DFT results

HSE06+D3 run on Hg2CdTe2Se (Cmc2_1) finished: computed smallest direct band-gap energy Eg,dir = 0.56 eV, crystal density = 7.44 g/cm3, energy relative to competing phases = 35 meV atom⁻¹
DFT-r2SCAN run on rock-salt SrPo finished: crystal density = 6.11 g/cm3, energy relative to competing phases = -370 meV atom⁻¹, atomisation energy per atom = 3.76 eV/atom [measured: density 6.3 g/cm³ (halite type)]
Meep, on r²SCAN run on NbW2Mo8 (C2/m) finished: dense L/S contrast of the mask = 89.9 %, mask's best-focus shift between two pitches = 13.4 nm
r²SCAN+rVV10 run on Y3Pd3Sb4 (I-43d) finished: enthalpy of formation = -1.03 eV/atom